hexagonal Zr3Ru3Ge2Si [P-62m, #189] / r2SCAN / real part of the dielectric function at 633 nm: 13 / imaginary dielectric function ε_2(633 nm): 26
LiEu3O4 [Pnma] / r2SCAN / real part of the dielectric function at 633 nm: 3.9 / imaginary dielectric function ε_2(633 nm): 2.4
hexagonal TiNiC (titanium nickel carbide) [P-62m, #189] / r2SCAN / real part of the dielectric function at 633 nm: 3.7 / imaginary dielectric function ε_2(633 nm): 20
cubic Ti3CuC (titanium copper carbide) [Pm-3m, #221] / r2SCAN / real part of the dielectric function at 633 nm: 16 / imaginary dielectric function ε_2(633 nm): 21
TiNi2Ga5 [I4/mmm] / r2SCAN / real part of the dielectric function at 633 nm: 7.2 / imaginary dielectric function ε_2(633 nm): 28
ScRu3Ga4 [Pmma] / r2SCAN / real part of the dielectric function at 633 nm: 3.9 / imaginary dielectric function ε_2(633 nm): 22
orthorhombic Ba-Au-In compound BaAu3In [Cmcm, #63] / r2SCAN / real part of the dielectric function at 633 nm: -12 / imaginary dielectric function ε_2(633 nm): 18
NiZn2 [Cmcm] / r2SCAN / real part of the dielectric function at 633 nm: -6.4 / imaginary dielectric function ε_2(633 nm): 15
Ta3P [P42/n] / r2SCAN / real part of the dielectric function at 633 nm: 3.7 / imaginary dielectric function ε_2(633 nm): 25
rhombohedral YZr4S8 (yttrium zirconium sulfide) [R-3m, #166] / r2SCAN / real part of the dielectric function at 633 nm: 5.7 / imaginary dielectric function ε_2(633 nm): 0.58
orthorhombic Y-Pt-Au compound YPtAu [Cmcm, #63] / r2SCAN / real part of the dielectric function at 633 nm: 4.3 / imaginary dielectric function ε_2(633 nm): 13
HoCu2Si2 [I4/mmm] / r2SCAN / real part of the dielectric function at 633 nm: -0.21 / imaginary dielectric function ε_2(633 nm): 20
monoclinic Li-La-Mg compound LiLaMg11 [C2/m, #12] / r2SCAN / real part of the dielectric function at 633 nm: -21 / imaginary dielectric function ε_2(633 nm): 17
monoclinic Ag-Ga-Sn compound AgGa2Sn [C2/c, #15] / r2SCAN / real part of the dielectric function at 633 nm: -30 / imaginary dielectric function ε_2(633 nm): 24
tetragonal Ni-Ru-Al compound Ni2RuAl3 [P4/mmm, #123] / r2SCAN / real part of the dielectric function at 633 nm: -1.7 / imaginary dielectric function ε_2(633 nm): 13
orthorhombic Ca2Cu2As3 (calcium copper arsenide) [Cmcm, #63] / r2SCAN / real part of the dielectric function at 633 nm: 7.5 / imaginary dielectric function ε_2(633 nm): 3.7
tetragonal Ba-Ir-In compound BaIr2In2 [I4/mmm, #139] / r2SCAN / real part of the dielectric function at 633 nm: 1.9 / imaginary dielectric function ε_2(633 nm): 21
tetragonal YPt3P (yttrium platinum phosphide) [P4mm, #99] / r2SCAN / real part of the dielectric function at 633 nm: -6.8 / imaginary dielectric function ε_2(633 nm): 20
La4CoRu [P21/c] / r2SCAN / real part of the dielectric function at 633 nm: -2.7 / imaginary dielectric function ε_2(633 nm): 23
trigonal SrPdPt2Ge2 (strontium palladium platinum germanide) [P-3m1, #164] / r2SCAN / real part of the dielectric function at 633 nm: -2.6 / imaginary dielectric function ε_2(633 nm): 8.3
rhombohedral Pd-Pt-In compound Pd3PtIn4 [R-3m, #166] / r2SCAN / real part of the dielectric function at 633 nm: -2.9 / imaginary dielectric function ε_2(633 nm): 6.1
BaZnGa [P-1] / r2SCAN / real part of the dielectric function at 633 nm: 5.3 / imaginary dielectric function ε_2(633 nm): 17
MnFeIrAl [F-43m] / r2SCAN / real part of the dielectric function at 633 nm: 7.3 / imaginary dielectric function ε_2(633 nm): 23
orthorhombic Ba-Ni-In compound BaNi2In5 [Immm, #71] / r2SCAN / real part of the dielectric function at 633 nm: -3.8 / imaginary dielectric function ε_2(633 nm): 15